Calculated properties

Task: estimate the r²SCAN on r²SCAN+rVV10 geometries result for the reaction Si-H + H2S → Si-SH + H2 of one molecule with one Si-H bond in hydrogenated amorphous silicon, with 10% H (modelled as H12Si108) (at one 1.49 Å bond picked for a low transition state, with the attacked Si bonded to 1 H and 3 Si, and the leaving H to 1 Si) (remark: not checked against measurements; a learned potential made the glass; some cells of the glass have a lower form).
Answer: insertion energy of the intact molecule from the gas phase to a site beside the bond in the empty glass -0.14 eV

Q: What does CCSD(T)//ωB97X-D3(BJ) give for the gas-phase ion-pair formation e⁻ + In(NMe2)2 → In(NMe2)⁻ + NMe2⁺ (rearranged) + e⁻ (remark: not checked against measurements)?
A: The 0 K thermochemical threshold energy is 6.24 eV.